monoclinic Cu6AuSi2 (space group No. 12) by r²SCAN → average Bader charge of Cu 0.05 e, average Bader charge of Au -0.62 e, average Bader charge of Si 0.17 e
CaLaNS (space group R3m) by r²SCAN → principal EFG component Vzz at the Ca site -0.24 ×10²¹ V/m², quadrupole asymmetry parameter for calcium 0.00, Ca NQCC (absolute value) 0.242 MHz, highest NQR transition frequency for Ca 0.052 MHz, principal EFG component Vzz at the La site 6.64 ×10²¹ V/m², quadrupole asymmetry parameter for lanthanum 0.00
tetragonal Ca3InSn2 (space group No. 123) by r²SCAN → DOS at the Fermi level 0.39 per eV per atom
Ba2CaAg3Bi4 (space group P-4m2) by r²SCAN+rVV10 → nearest-neighbour bond length d(Ag–Bi) 2.81 Å, nearest-neighbour bond length d(Ca–Bi) 3.08 Å, nearest-neighbour bond length d(Ba–Ag) 3.75 Å
orthorhombic Ba4In2O7 (space group No. 63) by r²SCAN+rVV10 → electron effective mass 0.47 m0
orthorhombic RbCuPaS3 (space group No. 63) by r²SCAN+rVV10 shifted to the HSE06 gap → refractive index along the a axis at 589 nm 2.64, real part of the refractive index for E ∥ b at 589 nm 2.23, index of refraction along c at a wavelength of 589 nm 2.65
ScRu3Ga4 (space group Pmma) by r²SCAN → ΔHf -0.42 eV per atom
tetragonal La2ScIr4Ge3 (space group No. 115) by r²SCAN → DOS at the Fermi level 0.50 per eV per atom
monoclinic TaNi4Ga (space group No. 12) by r²SCAN → ΔHf -0.28 eV per atom
orthorhombic Ba2ScInS5 (space group No. 36) by r²SCAN+rVV10 → ΔHf -1.98 eV per atom
tetragonal MnSn2O6 (space group No. 136) by r²SCAN+U → VBM offset between the two spin channels 0.11 eV, opposite-spin conduction band edge above the CBM 1.01 eV
Ca3Cu2 (space group Cmc21) by r²SCAN+rVV10 → cell volume per atom 27.3 Å^3/atom